Calculated properties

At the r2SCAN-D4//PBE0-D3(BJ) level, the gas-phase reaction SnMe3(NHtBu) → SnMe3(NH2) + Me2C=CH2 (remark: not checked against measurements) shows a reaction enthalpy at 298 K of 61.9 kJ/mol.
At the RPBE-D3//r2SCAN+rVV10 level, phenol adsorbed on Si(100)-(2×1), with one Cl on each dimer atom (adsorbed without dissociation, 0.85/nm²) (remark: not checked against measurements) shows an adsorption energy (negative if bound) of -0.32 eV.
According to scalar-relativistic r2SCAN, the isolated neutral K–Ca diatomic system (putative electronic ground state) has a highest occupied orbital energy (0.2 Å apart) of -5.73 eV, a highest occupied orbital energy (0.25 Å apart) of -3.81 eV, a highest occupied orbital energy (0.3 Å apart) of -3.16 eV, a highest occupied orbital energy (0.35 Å apart) of -2.90 eV, a highest occupied orbital energy (0.4 Å apart) of -2.78 eV and a highest occupied orbital energy (0.45 Å apart) of -3.05 eV.
At the r2SCAN meta-GGA level, Ir self-diffusion along the coherent interface of Ir(111) with Ru(0001) (matched at 1:1 surface cells, rotated by 0°, Ru strained by 0.5% and 0.5%) (remark: this method missed its lab check; an idealized interface; metastable, as the host can rebuild around the defect) shows a migration barrier of the Ir self-interstitial (along [-101]) of 0.50 eV and a migration barrier of the Ir self-interstitial (along [1-21]) of 0.50 eV.
At the rev-vdW-DF2 on r2SCAN+rVV10 geometries level, the reaction Si-H + H2 → Si-H + H2 of one molecule with one Si-H bond in amorphous hydrogenated silicon nitride (SiN:H) with 20 atomic percent hydrogen (simulation cell Si44N62H26) (arithmetic mean across 3 typical bonds) (remark: barely checked against measurements; the glass is a bond-switching model; probably about 0.2 eV too low, to judge by coupled cluster on molecules; at some sites a higher saddle may lie on the way) shows a transition-state energy (relative to the free gas and the empty glass) of 2.58 eV and an activation barrier (from the molecule's lowest state beside the bond) of 2.40 eV.
According to r2SCAN+rVV10, a free-standing rock-salt (Fm-3m) AlN(110) slab with 6 cation layers (clean surface) (remark: not checked against measurements) has an effective coordination number in cation layer 1 (counted from the surface, mean of both faces) of 3.9, an effective coordination number in cation layer 2 (counted from the surface, mean of both faces) of 5.7 and an effective coordination number in cation layer 3 (counted from the surface, mean of both faces) of 5.9.
At the RPBE//rev-vdW-DF2 level, the surface reaction SiCH3* + H* → CH4* + Si* on the Co(0001) surface shows an activation barrier from the separately adsorbed reactants of 2.21 eV.
At the B3LYP-D4/C-PCM level, the aqueous cleavage of the Si-B bond of Si(OH)3-BH3⁻ (a cluster model of boron-doped silicon) by OH⁻ (3 further explicit waters, etchant at 1 mol/L, dissociative path) (remark: this method missed its lab check; continuum solvation is poor at so high a charge) shows a Gibbs energy rise at 25 °C (between the two points that set ωB97M-V's barrier) of 133.1 kJ/mol.